DFT results

RbCu2Br3 in #63, Se substitutional on Br (Se_Br) (4-fold site), 1/12 substitution
functional: WC
remark: doubtful: it includes the strain energy of another functional's geometry
substitutional energy: 0.89 eV

La2ZnGe in Fm-3m, K substituting for La, 1 in 16
functional: HSE06
substitutional energy: 1.57 eV

Mg2Y3Ag in P4/mmm, (110) surface, 7.8 Å film
functional: BLYP
work function: 2.41 eV

In2AlAsSb2(100) surface in #119, 8.8 Å thick
functional: MS-B86bl
E_vac − E_VBM: 4.66 eV

Ga3NPSb(11-20) surface in #156, 3.7 Å thick
functional: r2SCAN+SOC
conduction band minimum below the vacuum level: 3.49 eV

BaCu2In(11-20) surface in #166, 9.0 Å thick
functional: PBEsol
density of states within about 0.2 eV of the Fermi energy: 0.693 states/eV per atom

wurtzite magnesium sulfide(11-20) surface in #186, 14.1 Å thick
functional: TASK
conduction band minimum below the vacuum level: 1.00 eV

CaMnF6(010) surface in #12, 5.7 Å thick
functional: HSE06
⟨dNN⟩: 1.839 Å
slab thickness between the outermost nuclei: 5.760 Å
shortest interatomic distance: 1.717 Å